DFT results

## hexagonal Laves phase YOs2
RPBE results
remark: not checked against measurements; the lattice has imaginary phonons at 295 K in one or more functionals
Fermi surface area (both spin channels included): 29.7 Å⁻²
⟨vF⟩: 3.28 ×10⁵ m/s
DOS at EF: 1.20 states/(eV atom)

## delafossite CoPtO2
TASK results
remark: not checked against measurements
Fermi surface area (both spin channels included): 13.7 Å⁻²
⟨vF⟩: 11.1 ×10⁵ m/s
DOS at EF: 0.0784 states/(eV atom)

## YPt2Si2 (I4/mmm)
r²SCAN results
remark: not checked against measurements; the lattice has imaginary phonons at 295 K in one or more functionals
Fermi surface area (both spin channels included): 27.3 Å⁻²
⟨vF⟩: 6.21 ×10⁵ m/s
DOS at EF: 0.531 states/(eV atom)

## CaAu2 (Imma)
PBEsol results
remark: not checked against measurements
Fermi surface area (both spin channels included): 19.9 Å⁻²
⟨vF⟩: 8.72 ×10⁵ m/s
DOS at EF: 0.320 states/(eV atom)